{"formula": "Ag2SiO3", "sg": "P2_12_12_1, No. 19", "case": "-0.8% [010] uniaxial strain", "xc": "GGA-PBEsol", "theoretical band gap [eV]": 0.54}
{"formula": "TiCoGe", "sg": "P-62m, No. 189", "case": "+1.6% [0001] uniaxial strain", "xc": "LDA", "density of states within about 0.2 eV of the Fermi level [states/eV per atom]": 0.786, "largest spin moment on one atom [μB]": 0.000}